RPBE-D3//r²SCAN+rVV10 run on acetylacetone (enol) adsorbed on graphite(0001), 0.77 intact molecules per nm² finished: E_ad (negative values indicate attraction to the surface) = -0.54 eV
rev-vdW-DF2 run on SiH3CH3 adsorbed on (100)-oriented, Co/Si-terminated CoSi after prior adsorption of 6.8 CH3 per nm², slab area 1.17 × 10⁻¹⁴ cm² per cell (remark: this method missed its lab check on clean surfaces) finished: adsorption energy, with more negative values meaning stronger binding = -0.45 eV
transition-state theory on RPBE run on a single Au adatom on Pt(111) under 3% of biaxial compression (remark: not checked against measurements; the adatom is partly embedded, or the surface buckles under it; probably depends on the cell's size; the prefactor is assumed, and may be tenfold off) finished: jump rate per path along the easiest diffusion direction at 25 °C = 5e+10 s⁻¹, jump rate per path along the easiest diffusion direction at 100 °C = 1.6e+11 s⁻¹
DD-r²SCAN run on 4H-SiC (P63mc), vanadium (V, which isn't a vacancy) on Si's site next to interstitial F, in its lowest form at each charge (remark: not checked against measurements) finished: lowest eigenvalue of the elastic dipole tensor in charge state -1, with the Fermi level at the VBM (positive for lattice expansion) = 15.3 eV, P_2 (principal elastic dipole components ordered P_1 ≤ P_2 ≤ P_3, positive = expansive), q = -1, E_F = E_VBM = 18.7 eV, largest elastic dipole eigenvalue at charge -1, Fermi energy at the valence-band maximum (positive if the lattice expands) = 20.6 eV
r²SCAN+rVV10//rev-vdW-DF2 run on Si3H8* → SiH3SiH2SiH2* + H* on Si/Ti-terminated Ti5Si3(0001) (remark: the same calculation in rev-vdW-DF2 missed its lab check; run without spin, with rev-vdW-DF2's change with spin added; the program warned about an electronic state; it probably has a faster way to split) finished: activation barrier relative to the adsorbed reactant = 0.32 eV, transition-state level on the energy profile, with the gas-phase reactant as zero = -2.42 eV
HISS run on Ga vacancy near the amorphous SiO2/amorphous InGaZnO4 interface, 2.6 angstroms inside the InGaZnO4 (amorphous) from interface 1 (remark: one site in one model; includes a wider rearrangement of the stack; the same calculation in HSE06 missed its lab check) finished: thermodynamic transition level ε(-1/-3) relative to the valence band maximum of amorphous InGaZnO4 = 2.16 eV
DFT (r2SCAN) run on diffusion of the interstitial N along the coincidence interface of RuAl(110) with Ti-terminated TiN(111), lattices matched 13:21 by surface cells, in-plane rotation 11.3°, TiN lattice strained to fit by 1.7% and -1.2% (remark: this method missed its lab check; an idealized interface) finished: segregation energy relative to the same defect in bulk RuAl (negative = favourable) = -2.30 eV
DFT (r2SCAN) run on non-crystalline Ga-Zn oxide of metal composition Ga:Zn = 1:1, O atom (of a hydroxyl; neighbours Ga at 1.86 Å (which has 5 O), Zn at 1.94 Å (4 O); H at 0.983 Å; 0.98 Å from the defect) at interstitial H (charge -1; as a hydroxyl; nearest metals Zn at 2.4 Å, Ga at 2.5 Å, Ga at 2.6 Å, Zn at 2.7 Å and Ga at 3.0 Å) (remark: not checked against measurements; a learned potential made the glass; metals trap two of the electrons; includes a lasting rearrangement of the glass; without the cell's charged background, about 0.2 eV higher per unit of positive charge; with the core hole its sign may differ) finished: initial-state oxygen 1s core-electron binding energy minus its mean value in the film without defects = 0.21 eV, initial-state contribution to the O 1s binding energy shift, referenced to the same atom with no defect present = 0.37 eV
HSE06//r²SCAN+rVV10 run on hydroxylated monoclinic ZrO2(001), with 7.5 bridging OH per nm², after replacing 1.9 OH per nm² by F, reaction OH(surface) + 1/2 F2(g) → F(surface) + 1/2 O2(g) + 1/2 H2(g), periodic surface cell, 1.07 nm² in area (remark: not checked against measurements) finished: mean ΔE_rxn from zero up to this coverage = -0.80 eV
DD-RSH-CAM run on GaAlSb2 (P-4m2), interstitial Mo, an ordered alloy (remark: a lower state may be missing; spin-orbit coupling matters here, and is left out; less sure for a partly filled d or f shell; a charge may not be stable; this method missed its lab check) finished: charge-state transition level (+/2+) referenced to the VBM = 0.10 eV, charge-state transition level (+/2+) under the CBM = 1.06 eV
HSE06-D3//r²SCAN+rVV10 run on HBr adsorbate on a clean NiO(100) substrate, coverage 0.73 per nm², reacted: split into Br (on Ni) and H (on O), 1 Br-H bond opened (remark: not checked against measurements; no Hubbard U) finished: energy of reactive adsorption from the gas phase, negative for exothermic adsorption = -1.54 eV
DD-PBE0 on HSE06 geometries run on HfZrO4 (Pc), substitutional yttrium on the zirconium site paired with substitutional lanthanum on the zirconium site (YZr–LaZr), polar orthorhombic phase, Hf and Zr in alternate (001) planes, charge -1, spin 1/2, about C1 symmetry, nucleus: O with 1 Zr at 2.12 Å, 2 Hf at 2.13 to 2.24 Å and 1 La at 2.44 Å, 4.64 Å from the atom with the most spin (remark: this charge is never the stable one) finished: isotropic ¹⁷O hyperfine constant A_iso = -3.63 MHz, ¹⁷O anisotropic HFCC A_aniso (A∥ = A_iso + 2A_aniso) = -3.10 MHz, oxygen-17 quadrupole coupling constant (QCC) = -1.55 MHz, atomic spin population (Voronoi partitioning) = 0.017 electrons